formula; space group; system; method; remark; result; experiment
Ge2STe; R3m; +0.75% biaxial strain in the (0001) plane; rev-vdW-DF2; doubtful; direction-averaged hole mass mh (harmonic mean) 0.155 m_0; -
2H-SnS2; P-3m1; +1% biaxial strain in the (0001) plane, other dimensions held; PBE+D3(BJ); -; "direction-averaged hole mass mh (harmonic mean) 0.481 m_0; strain energy 1.865 meV atom⁻¹; average of the two in-plane principal stresses (tension taken as positive) 1.505 GPa"; -
InAlN2; R-3m; +1.12% shear strain between [1-100] and [0001]; PBEsol; doubtful; direction-averaged hole mass mh (harmonic mean) 0.685 m_0; -
Pb₂MgS₂Se; I4/mmm; -; r²SCAN+rVV10; -; direction-averaged hole mass mh (harmonic mean) 0.419 m_0; -
beta-potassium bismuth sulfide; -; -; revPBE; doubtful; direction-averaged hole mass mh (harmonic mean) 1.715 m_0; -
ordered Sc₀.₇₅Al₀.₂₅N; I4/mmm; +1% (001) biaxial strain; LAK; -; direction-averaged hole mass mh (harmonic mean) 0.381 m_0; -
wurtzite BeO; P63mc; -; LDA (VWN); -; direction-averaged hole mass mh (harmonic mean) 1.041 m_0; -
VRb₃O₈; I-42m; -; LDA; doubtful; direction-averaged hole mass mh (harmonic mean) 3.562 m_0; -
cadmium zirconate; R-3; -; LDA; doubtful; direction-averaged hole mass mh (harmonic mean) 1.693 m_0; -
lithium zirconium nitride; P-3m1; -0.8% (0001) biaxial strain; PBEsol; -; "direction-averaged hole mass mh (harmonic mean) 0.501 m_0; VRH shear modulus G 122.0 GPa; E_VRH 285.8 GPa; elastic constant C11 382.1 GPa; elastic constant C12 76.58 GPa"; -
zincite (zinc(II) oxide); -; ε_biax = +2.25% in the (0001) plane, all other strains zero; PBE; -; "direction-averaged hole mass mh (harmonic mean) 0.376 m_0; strain energy 10.68 meV atom⁻¹; average of the two in-plane principal stresses (tension taken as positive) 6.019 GPa"; unstrained ZnO (wurtzite, P63mc): hole mass = 0.59 m_e
pyrite iron(II) disulfide; -; at a pressure of 15 GPa; PBEsol; doubtful: the gap is so narrow that the bands may be inverted; direction-averaged hole mass mh (harmonic mean) 1.526 m_0; -
cubic boron arsenide; -; -; GFN1-xTB (tight binding); -; direction-averaged hole mass mh (harmonic mean) 0.203 m_0; -
alpha-quartz silicon dioxide; P3₁21; ε_biax = +2% in the (0001) plane, all other strains zero; PBE+D3(BJ); doubtful; direction-averaged hole mass mh (harmonic mean) 3.515 m_0; -
NaNCO; R3m; -; LDA; -; direction-averaged hole mass mh (harmonic mean) 2.056 m_0; -
CaZn2As2; P-3m1; at 6 GPa; PBE; -; direction-averaged hole mass mh (harmonic mean) 0.158 m_0; -
AlGaInP₃; P3m1; +0.8% uniaxial strain parallel to [0001]; PBE; -; direction-averaged hole mass mh (harmonic mean) 0.242 m_0; -
ordered Cd₀.₅Mg₀.₅Te; R3m; -; PBEsol; -; "direction-averaged hole mass mh (harmonic mean) 0.254 m_0; VRH shear modulus G 12.78 GPa; E_VRH 34.56 GPa; elastic constant C11 60.18 GPa; elastic constant C12 30.83 GPa"; -
Na2O; Fm-3m; at 10 GPa; WC; doubtful; direction-averaged hole mass mh (harmonic mean) 5.602 m_0; -
In4SbP3; P-43m; -; mBJ; -; direction-averaged hole mass mh (harmonic mean) 0.185 m_0; -
zinc-blende ZnS; F-43m; +2% uniaxial strain parallel to [110]; r2SCAN; -; "direction-averaged hole mass mh (harmonic mean) 0.402 m_0; strain energy 2.172 meV atom⁻¹; uniaxial stress σ (positive in tension) 1.876 GPa"; unstrained ZnS (zincblende, F-43m): hole mass = 0.59 m_e (300 K)
TiSi3C4; P-4m2; -; GFN1-xTB (tight binding); -; "direction-averaged hole mass mh (harmonic mean) 1.224 m_0; VRH shear modulus G 85.68 GPa; E_VRH 222.6 GPa; elastic constant C11 362.7 GPa; elastic constant C12 75.33 GPa"; -
MgCdZnTe3; P3m1; -; TASK; -; direction-averaged hole mass mh (harmonic mean) 0.358 m_0; -
PbTiO3; P4mm; at 4 GPa; PBE; -; direction-averaged hole mass mh (harmonic mean) 0.486 m_0; -
InB₃N₄; P-43m; -0.75% (001) biaxial strain; PBEsol; -; "direction-averaged hole mass mh (harmonic mean) 2.446 m_0; VRH shear modulus G 152.6 GPa; E_VRH 389.0 GPa; strain energy 1.514 meV atom⁻¹; average of the two in-plane principal stresses (tension taken as positive) -3.766 GPa"; -
ordered Hg₀.₅Mg₀.₅S; R3m; -; LDA; -; "direction-averaged hole mass mh (harmonic mean) 0.243 m_0; VRH shear modulus G 16.63 GPa; E_VRH 45.88 GPa; elastic constant C11 94.65 GPa; elastic constant C12 55.16 GPa"; -
Al₃P₂Sb; I-4m2; ε_biax = +1.6% in the (001) plane, all other strains zero; PBEsol; doubtful; direction-averaged hole mass mh (harmonic mean) 0.263 m_0; -
ordered Mg₀.₅Zn₀.₅Se; P3m1; -0.5% (0001) biaxial strain; PBEsol; -; "direction-averaged hole mass mh (harmonic mean) 0.335 m_0; VRH shear modulus G 18.95 GPa; E_VRH 51.14 GPa; elastic constant C11 84.01 GPa; elastic constant C12 45.24 GPa"; -
titanium orthosilicate; I-4m2; -; RPBE; doubtful: the cell's symmetry or starting geometry may have kept it from a lower structure; direction-averaged hole mass mh (harmonic mean) 1.677 m_0; -
germanium carbide; R-3m; +2% uniaxial strain parallel to [1-100]; r²SCAN+D3(BJ); -; direction-averaged hole mass mh (harmonic mean) 0.289 m_0; -
cubic barium fluoride; Fm-3m; -; LDA (VWN); -; direction-averaged hole mass mh (harmonic mean) 3.466 m_0; -
rock-salt NaCl; Fm-3m; at 6 GPa; PBE; -; direction-averaged hole mass mh (harmonic mean) 1.147 m_0; -